formula & symmetry & method & remark & energy of mixing from SnO2 and SnS2 in the Pbcn structure [meV/atom] \\
\hline
Sn4S3O5 & P1 & r²SCAN & doubtful: it includes the strain energy of another functional's geometry & 201.8 \\